We ran PBEsol on InGa6P7 (space group I-4m2) and found that its elastic stiffness coefficient c13 is 59.20 GPa, its elastic stiffness coefficient c33 is 128.3 GPa, its elastic stiffness coefficient c44 is 61.59 GPa, its ν (Hill average) is 0.251, its estimated Vickers hardness (empirical correlation) is 7.373 GPa and its longitudinal wave velocity of the polycrystalline aggregate is 5.864 km/s.

We ran PBEsol on BSiAsN4 (space group R3) and found that its elastic stiffness coefficient c13 is 104.8 GPa, its elastic stiffness coefficient c33 is 307.8 GPa, its elastic stiffness coefficient c44 is 20.22 GPa and its ν (Hill average) is 0.351.

We ran PBEsol on AcTlSe2 (space group R-3m) and found that its elastic stiffness coefficient c13 is 28.17 GPa, its elastic stiffness coefficient c33 is 48.39 GPa, its elastic stiffness coefficient c44 is 24.17 GPa, its ν (Hill average) is 0.286, its longitudinal wave velocity of the polycrystalline aggregate is 2.913 km/s and its transverse elastic wave velocity in the polycrystal is 1.595 km/s.

When La2PtTe (space group R-3m) is calculated with HISS, the elastic stiffness coefficient c13 is 46.24 GPa, the elastic stiffness coefficient c33 is 112.1 GPa, the elastic stiffness coefficient c44 is 16.18 GPa, the ν (Hill average) is 0.346, the longitudinal wave velocity of the polycrystalline aggregate is 3.379 km/s and the transverse elastic wave velocity in the polycrystal is 1.639 km/s.

When ScZnIn2 (space group P4/mmm) is calculated with WC, the elastic stiffness coefficient c13 is 50.24 GPa, the elastic stiffness coefficient c33 is 136.7 GPa, the elastic stiffness coefficient c44 is 54.49 GPa, the ν (Hill average) is 0.238, the longitudinal wave velocity of the polycrystalline aggregate is 4.529 km/s and the transverse elastic wave velocity in the polycrystal is 2.654 km/s.

We ran PBEsol on Rb2NaLiSe2 (space group P-4m2) and found that its elastic stiffness coefficient c13 is 16.62 GPa, its elastic stiffness coefficient c33 is 33.28 GPa, its elastic stiffness coefficient c44 is 10.20 GPa, its ν (Hill average) is 0.278, its longitudinal wave velocity of the polycrystalline aggregate is 3.306 km/s and its transverse elastic wave velocity in the polycrystal is 1.833 km/s.

We ran PBEsol on RbLiCdS2 (space group I-4m2) and found that its elastic stiffness coefficient c13 is 13.68 GPa, its elastic stiffness coefficient c33 is 43.38 GPa, its elastic stiffness coefficient c44 is 8.38 GPa, its ν (Hill average) is 0.276, its longitudinal wave velocity of the polycrystalline aggregate is 3.507 km/s and its transverse elastic wave velocity in the polycrystal is 1.952 km/s.

We ran rVV10 on Sn2Bi2Te5 (space group P-3m1) and found that its elastic stiffness coefficient c13 is 25.69 GPa, its elastic stiffness coefficient c33 is 47.39 GPa, its elastic stiffness coefficient c44 is 30.38 GPa and its ν (Hill average) is 0.248.

When RbMg4PAs2 (space group P4/mmm) is calculated with PBEsol, the elastic stiffness coefficient c13 is 9.38 GPa, the elastic stiffness coefficient c33 is 42.10 GPa, the elastic stiffness coefficient c44 is 7.35 GPa, the ν (Hill average) is 0.254, the longitudinal wave velocity of the polycrystalline aggregate is 4.154 km/s and the transverse elastic wave velocity in the polycrystal is 2.387 km/s.

We ran BEEF-vdW on LiIn2AsTe2 (space group I-4m2) and found that its elastic stiffness coefficient c13 is 21.80 GPa, its elastic stiffness coefficient c33 is 39.36 GPa, its elastic stiffness coefficient c44 is 16.19 GPa, its ν (Hill average) is 0.292, its longitudinal wave velocity of the polycrystalline aggregate is 3.190 km/s and its transverse elastic wave velocity in the polycrystal is 1.728 km/s.

We ran PBEsol on Li4CdN2 (space group R-3m) and found that its elastic stiffness coefficient c13 is 27.10 GPa, its elastic stiffness coefficient c33 is 219.3 GPa, its elastic stiffness coefficient c44 is 34.19 GPa, its ν (Hill average) is 0.232, its longitudinal wave velocity of the polycrystalline aggregate is 5.812 km/s and its transverse elastic wave velocity in the polycrystal is 3.433 km/s.

When SrSnP2O8 (space group P-3) is calculated with HISS+SOC, the elastic stiffness coefficient c13 is 37.47 GPa, the elastic stiffness coefficient c33 is 78.89 GPa, the elastic stiffness coefficient c44 is 28.87 GPa, the ν (Hill average) is 0.234, the longitudinal wave velocity of the polycrystalline aggregate is 4.734 km/s and the transverse elastic wave velocity in the polycrystal is 2.792 km/s.